DFT results

At the r²SCAN level, the (100) facet of NpAu₂Si₂ (space group I4/mmm, no. 139) (d_slab = 4.2 Å) (remark: doubtful: it includes the strain energy of another functional's geometry) shows a surface formation energy of 1.13 J m⁻².